Computed values

Ti substituted for Mo at the coincidence heterointerface between (110)-oriented tetragonal MoSi2 and (110)-oriented bcc Ta, A = 1.06 nm² per solute, coincidence lattice of 3:7 surface meshes, azimuthal rotation 24.7°, Ta strained by 1.4% and -3.1% by RPBE (remark: the same calculation in r2SCAN missed its lab check; an idealized interface, with no sites tried inside the Ta; the conductor would break within itself first) -> Rice-Wang change in work of separation per solute atom, solute on the MoSi2 fracture surface (negative if embrittling) -0.49 eV
Co substituting for Mo at the coincidence interface of tetragonal MoSi2(110) with β-Si3N4(0001), one solute atom per 0.53 nm², matched at 3:1 surface cells, rotated by 29.9°, Si3N4 strained by 3.1% and 2.8% by GGA-PBEsol (remark: the same calculation in r2SCAN missed its lab check; an idealized interface, with no sites tried inside the Si3N4; the fracture surfaces are metastable) -> Rice-Wang change in work of separation per solute atom, solute on the MoSi2 fracture surface (negative if embrittling) 0.48 eV
interstitial B at the coincidence interface of RuAl(110) with O-terminated α-quartz SiO2(0001), one solute atom per 1.26 nm², matched at 10:6 surface cells, rotated by 0°, SiO2 strained by 1.1% and -1% by RPBE (remark: the same calculation in r2SCAN missed its lab check; an idealized interface, with no sites tried inside the SiO2; the partner has distorted; the fracture surfaces are metastable; a lower, rearranged form isn't counted; the host has moments that may be an artifact; the interface was relaxed in a higher electronic state; on the faces it's nearly two separate defects; the conductor would break within itself first; the bare oxygen-rich face may have a lower form) -> Rice-Wang change in work of separation per solute atom, solute on the RuAl fracture surface (negative if embrittling) -0.57 eV
Bi at the coincidence interface of Mo(110) with bcc Ta(110), one solute atom per 0.63 nm², matched at 9:8 surface cells, rotated by 19.5°, Ta strained by 1.1% and 1.1% by RPBE (remark: the same calculation in r2SCAN missed its lab check; an idealized interface, with no sites tried inside the Ta; an atom of the conductor has entered the other material) -> Rice-Wang embrittlement energy per solute atom, signed negative for embrittlers and positive for cohesion enhancers, solute ending up on the Ta fracture surface -4.74 eV